Computed values

Hf$_{2}$CoNiSi$_{4}$ (Pm), on the lattice of Ti2CoNiSi4 / r²SCAN / DOS within ~0.2 eV of E$_{F}$: 0.287 states/eV per atom